YbFe2O4 (R-3m) by HSE06+D3 (remark: D3 may have made this false) -> ΔH<sub>f</sub> -2.33 eV atom⁻¹